First-principles data

Compound	Space group	System	Functional	Remark	Result
cubic scandium oxide	-	N–N defect pair (NO–NO), most stable configuration of each charge state	HSE06	the supercell may bias an open shell's anisotropy; not checked against measurements	lowest (most negative or least positive) strain derivative of the formation energy among defect orientations, (001) biaxial tension, charge state +1, Fermi level at the valence band maximum -120 meV/%; max. slope of formation energy vs. (001) biaxial tensile strain across orientational variants of the defect, q = +1, E<sub>F</sub> = VBM 110 meV/%; strain derivative of the defect formation energy for uniaxial stress along [110] (tensile strain positive), charge state +1, E<sub>F</sub> at the VBM, minimum over defect orientations -46 meV/%; max. dE_f/dε over orientations (uniaxial stress ∥ [110], tensile ε > 0, q = +1, E<sub>F</sub> = E<sub>VBM</sub>) 82 meV/%
wurtzite AlN with Mg on 8.33% of the cation sites and Zr on 8.33% of the cation sites	-	(0001) film at +3% biaxial strain, one quasi-random Al40Mg4Zr4N48 cell, uniform polarization reversal through the layered hexagonal structure	LDA	not checked against measurements	polarisation switching barrier 104.0 meV per formula unit; reaction energy of polarization switching, E<sub>final</sub> − E<sub>initial</sub>, without dopant rearrangement -0.9 meV per formula unit; half of the polarisation reversal 2P_s along the c-axis 105.2 μC cm⁻²
Cl-passivated Ge(110)	-	neutral Ga atom on Ge's site, cell cross-section 1.36 nm² parallel to the surface	RPBE//r²SCAN+rVV10	r2SCAN+rVV10 missed its lab check; includes the strain of a crowded layer	segregation energy from the 6th layer to the outermost layer, negative when segregation is favoured -0.15 eV; segregation energy from the sixth atomic layer to the second atomic layer, negative if favourable -0.06 eV; ΔE<sub>seg</sub> from layer 6 to layer 3, negative when the atom prefers layer 3 -0.08 eV; segregation energy from the sixth to the fourth atomic layer, negative if favourable -0.10 eV; segregation energy from the sixth atomic layer to the top atomic layer, with that site's Cl released to the gas as ½ Cl<sub>2</sub> (negative if favourable) 0.53 eV
amorphous gallium zinc oxide with an atomic Ga:Zn ratio of 1:2	-	Zn atom (bonded to 4 O; 3.65 Å from the defect) at interstitial H (charge -1; as a hydroxyl; nearest metals Zn at 2.4 Å, Zn at 2.4 Å, Zn at 2.7 Å, Zn at 2.9 Å and Ga at 3.3 Å)	r2SCAN	such values missed their lab check; a learned potential made the glass; metals trap two of the electrons, and in HSE06 such forms are almost never as stable as charge +1; includes a lasting rearrangement of the glass	⁶⁷Zn NQCC (C_Q) -8.6 MHz; EFG tensor asymmetry 0.36
heavily bismuth-doped ZnO (P63mc, 6.25% of the zinc replaced, 2.6×10²¹ dopant atoms/cm³)	-	periodically repeated neutral dopants, lattice constants fixed at the undoped r2SCAN values, no SOC	TASK on r²SCAN geometries	not checked against measurements	doping-induced valence band edge shift (aligned at the host cores) 0.055 eV; remaining spectral weight at the top of the valence band 77 %; percentage contribution of bismuth to the valence band maximum (VBM) 0.0 %; host-core-aligned shift of the conduction band minimum (CBM) with doping 0.489 eV; CBM spectral weight 67 %; projection of the CBM state onto Bi 8.1 %
monoclinic (P21/c) HfO2 with Sr on 6.25% of the cation sites and compensating vacancies on 3.12% of the O sites	-	clamped to the polar phase's (001) plane at -2% biaxial strain, in its own lowest orientation, one quasi-random Hf30Sr2O62 cell	r²SCAN+rVV10	not checked against measurements	energy relative to the polar orthorhombic Pca2_1 film 10.5 meV per formula unit
hafnium oxide	No. 29	Y–N defect pair (YHf–NO), charge +2, at a 3-fold site of O, C1 symmetry, local vibrational mode: the only one	r2SCAN	-	proportion of the vibrational mode's kinetic energy localised on the nitrogen of the defect 0.66; fraction of the mode's kinetic energy on one O atom 1.47 Å from the defect N atom 0.19; fraction of the mode's kinetic energy on one O atom 1.48 Å from the defect N atom 0.13
amorphous indium zinc oxide with an atomic In:Zn ratio of 5:1	-	O atom (neighbours Zn at 1.86 Å (which has 4 O), In at 2.03 Å (5 O), In at 2.12 Å (5 O); 2.11 Å from the defect) at an O vacancy (charge +2; the missing O was bonded to 3 In; nearest metals In at 2.1 Å, In at 2.1 Å, In at 2.7 Å, Zn at 3.0 Å and In at 3.8 Å), 1 eV smearing, energy calibration from the experimental ZnO peak position	r²SCAN with half a core hole	not checked against measurements; a learned potential made the glass	O K-edge absorption cross section at the 1st of 2 peaks 1.04 Mb; peak absorption cross section at the oxygen K edge (2nd peak out of 2) 0.90 Mb
gaseous NsBu2	-	name: di-sec-butylaminyl radical	G0W0@ωB97X-D3(BJ)//ωB97X-D3(BJ)	not checked against measurements	electron binding energy of occupied level 25, numbered downward from the highest with degenerate levels taken together 27.4 eV; electron binding energy of occupied level 26, numbered downward from the highest with degenerate levels taken together 28.1 eV
H interstitial near the interfaces of HfO<sub>2</sub> on SiO<sub>2</sub> on Si(110)	-	1.2 Å into the Si from interface 1, the upper (110) face of Si against SiO2, bonded to 1 O at charge +1, bonded to 1 Si at charge -1	HSE06	one site in one model; a metastable level; its depth differs with its charge; this method missed its lab check; includes rebonding	vertical transition level relative to the Si valence band maximum, q = 0 → +1 0.53 eV; energy gained by relaxing the defect in charge state +1 from the geometry of charge state 0 0.39 eV; ΔQ = (Σ m<sub>i</sub> ΔR_i²)^½ between charge states +1 and 0 7.0 amu^½ Å
diffusion of the pair of substitutional S and a vacancy on Si sites along the (103)[010] symmetric tilt grain boundary in C11b MoSi2	-	-	RPBE	not checked against measurements	barrier height for diffusive migration along [010] 1.85 eV; barrier height for diffusive migration along [-301] 2.29 eV; lowest activation energy for migration along the boundary minus that in the bulk 0.80 eV; migration barrier in the easiest direction minus the bulk's, plus the segregation energy -0.46 eV
α-alumina	-	C at the Al position (CAl), q = -1, n<sub>def</sub> = 1 × 10²⁰ cm⁻³, no scattering by free carriers	PBEsol (partly with r²SCAN force constants) + T-matrix and Boltzmann transport	the same calculation in r2SCAN missed its lab check on dopants that give free carriers; the defect's scattering is probably a little low	lattice thermal conductivity perpendicular to the c axis at 300 K 27.9 W/(m K); c-axis lattice thermal conductivity κ<sub>L</sub> at 300 K 28.1 W/(m K)
sixfold-coordinated site on GaF<sub>3</sub>(01-12)	-	reaction Ga(HCOO)3* → Ga vacancy + Ga(HCOO)3(g) at a top Ga atom (originally bonded to 6 F), simulation cell with a 2.01 nm² cross-section parallel to the surface	rev-vdW-DF2//r²SCAN+rVV10	not checked against measurements; a state may be metastable	etch product desorption energy 4.29 eV
B<sub>2</sub>H<sub>6</sub> on hydroxylated wz-ZnO(0001) with 5.6 nm⁻² bridging OH	-	coverage 0.92 per nm², reacted: 1 of its B on 1 O, 1 of its H on 1 Zn, rearranged, and in the adsorbate 1 B-H bond opened, and in the surface 4 Zn-O bonds opened	r²SCAN+rVV10	not checked against measurements; the slab has an unscreened polarization field; other products may be lower	adsorption energy with surface reaction, referenced to the gas-phase molecule (exothermic negative) -1.63 eV
N vacancy near the h-BN/monolayer WSe<sub>2</sub> interface	-	1.9 Å into the h-BN from interface 1	HSE06+D3(BJ)	one site in one model; shallow levels aren't counted; includes a wider rearrangement of the stack	q<sub>stable</sub> at E<sub>F</sub> = E<sub>V</sub>(monolayer WSe<sub>2</sub>) 1 e; charge state with the lowest formation energy for E<sub>F</sub> at the CBM of ML WSe<sub>2</sub> 0.00 e
monoclinic HfO<sub>2</sub> (P21/c) alloyed with Al and Mo at 6.25% and 3.12% of the metal sites, respectively	-	fully relaxed, single Hf<sub>29</sub>Al<sub>2</sub>MoO<sub>64</sub> SQS	r²SCAN+rVV10	-	mean atomic charge of Al from Bader analysis 2.60 e; mean atomic charge of Hf from Bader analysis 2.72 e; mean atomic charge of Mo from Bader analysis 2.85 e; mean atomic charge of O from Bader analysis -1.36 e